Calculated properties

When Rb2VIBr5 (Imm2) is calculated with r²SCAN+U+rVV10, the ΔH$_{f}$ is -1.32 eV per atom.
We ran r²SCAN+rVV10 on K3GdP2S8 (P21) and found that its gadolinium electric field gradient (V$_{zz}$) is -10.9 ×10²¹ V/m², its quadrupole asymmetry parameter for gadolinium is 0.15, its magnitude of the Gd quadrupole coupling constant is 335 MHz and its highest Gd NQR frequency is 168 MHz.
When Ru-99 Moessbauer spectrometry of La$_{2}$RuIn$_{3}$ (P6$_{3}$/mmc, no. 194) is calculated with r²SCAN, the Ru Mössbauer shift δ (w.r.t. Ru metal) is -0.56 mm/s, the Ru quadrupole coupling constant is 0.33 mm/s, the ruthenium electric field gradient (V$_{zz}$) is 4.28 ×10²¹ V/m² and the quadrupole asymmetry parameter for ruthenium is 0.00.
We ran r²SCAN on KNaRuF$_{6}$ (P$\bar{3}$1c, no. 163) and found that its CBM effective mass is 47.00 m0.
We ran r²SCAN on Y$_{5}$Rh$_{2}$Zn (I4/mcm, no. 140) and found that its plasma frequency is 2.31 eV, its RMS Fermi velocity is 2.76 ×10⁵ m/s, its ρλ is 27.9 ×10⁻¹⁶ Ω m², its smallest principal plasma frequency is 2.28 eV, its maximum plasma frequency is 2.32 eV and its product of resistivity and electron mean free path along the most favourable axis is 27.2 ×10⁻¹⁶ Ω m².
We ran r²SCAN+rVV10 on Rb$_{2}$NaLaBr$_{6}$ (P2$_{1}$/c, no. 14) and found that its ⟨V$_{Bader}$⟩(Rb) is 29.3 Å3, its ⟨V$_{Bader}$⟩(Na) is 9.4 Å3, its ⟨V$_{Bader}$⟩(La) is 21.4 Å3 and its ⟨V$_{Bader}$⟩(Br) is 43.7 Å3.
When TiTa$_{2}$Nb (P4/mmm, no. 123) is calculated with r²SCAN, the magnitude of the Ta quadrupole coupling constant is 711 MHz, the highest Ta NQR frequency is 146 MHz, the niobium electric field gradient (V$_{zz}$) is -1.84 ×10²¹ V/m², the quadrupole asymmetry parameter for niobium is 0.59, the magnitude of the Nb quadrupole coupling constant is 14.2 MHz and the highest Nb NQR frequency is 2.30 MHz.
When LaYSi (I4/mmm, no. 139) is calculated with r²SCAN, the L* value is 75, the CIELAB a* is 2, the b* (CIELAB color) is 6 and the C* is 6.